First-principles data

1. unsupported 6-cation-layer (001) slab cleaved from ferroelectric o-ZrO2 (Pca21), c polar, 53 Å² 1×2 cell, 2 × (OH⁻ on the P+ surface, H⁺ on the P− surface), 2 Gd replacing Zr in the outermost cation layer at P−, 1 oxygen vacancy per cell: r²SCAN+rVV10 (remark: this method missed its lab check; includes a lasting rearrangement of the host; the doped film is only metastable with the dopants in the middle; includes a rearrangement of a face with the dopants in the middle) segregation energy from the film's middle (negative if favorable) -0.301 eV per Gd